Within vdW-DF, monoclinic MoCu3RuNi3 in #8 (remark: doubtful: it includes the strain energy of another functional's geometry) is found to have a total-energy difference E − E(ordered Pmm2) of -69.62 meV per atom.
Within HSE06, triclinic YTiAu6 in #1 (ordered P1 structure with 50% unlike-atom pairs) (remark: doubtful: it includes the strain energy of another functional's geometry) is found to have a total-energy difference E − E(ordered Pmm2) of 5.732 meV per atom.
monoclinic Cu4In3Bi in #15 was studied in optB86b-vdW (remark: doubtful: it includes the strain energy of another functional's geometry), where its total-energy difference E − E(ordered Pmm2) equals -2.137 meV per atom.
Within PBEsol, triclinic In2GaBP4 in #1 is found to have a total-energy difference E − E(ordered Pmm2) of -11.80 meV per atom.
Cd4SSeTe2 in Amm2 was studied in PBEsol, where its total-energy difference E − E(ordered Pmm2) equals 1.661 meV per atom.
orthorhombic ordered YSc0.5Ga0.5N2 in #47 was studied in r2SCAN, where its total-energy difference E − E(ordered Pmm2) equals 70.71 meV per atom.
Within r2SCAN, InAl3As4 in Pc is found to have a total-energy difference E − E(ordered Pmm2) of 1.036 meV per atom.
orthorhombic MoSi3C4 in #42 (Amm2 configuration) was studied in RPA@PBEsol (remark: doubtful: it includes the strain energy of another functional's geometry), where its total-energy difference E − E(ordered Pmm2) equals 91.11 meV per atom.